At the r2SCAN+rVV10 level, HfI₂Cl₂ (P2/c, monoclinic) shows a hole mass 2° off [101] of 0.73 m₀, an effective mass of holes in the [101̄] direction of 12 m₀ and a hole effective mass along b of 20 m₀.